Calculated properties

Formula  Symmetry  Case  Method  Result
V2W5C2N5  #156  W-site Mo (site 4 of 5), 20% Mo doping  DFT (PBEsol)  density of states within about 0.4 eV of the Fermi level 0.329 states/eV per atom
WMo2O8  -  neutral W-on-Mo antisite in a sheet, 33-atom cell  DFT (PBEsol)  density of states within about 0.4 eV of the Fermi level 0.278 states/eV per atom
Nb4Rh  #166  -  r2SCAN meta-GGA  density of states within about 0.4 eV of the Fermi level 0.861 states/eV per atom
Nb3Ir  Pm-3n  Si substituting for Ir, 25% Si  TM  density of states within about 0.4 eV of the Fermi level 0.851 states/eV per atom
Y8SiAs4S3  #166  neutral As vacancy (site 1 of 2), 32-atom host supercell  HSE06 hybrid DFT  density of states within about 0.4 eV of the Fermi level 0.255 states/eV per atom
Zr3Fe2Cu2P4  #164  -  SOGGA11  density of states within about 0.4 eV of the Fermi level 0.580 states/eV per atom
Y2Ni4Ga3Si  #115  neutral Y vacancy, 30-atom host supercell  v2-sregTM  density of states within about 0.4 eV of the Fermi level 0.631 states/eV per atom
TiCu2  Fd-3m  Mg substituting for Ti, 1 in 8  r2SCAN meta-GGA  density of states within about 0.4 eV of the Fermi level 0.741 states/eV per atom; spin polarisation near the Fermi level 12.02 %; net spin moment of the cell 13.2 μB; largest spin moment on one atom 1.434 μB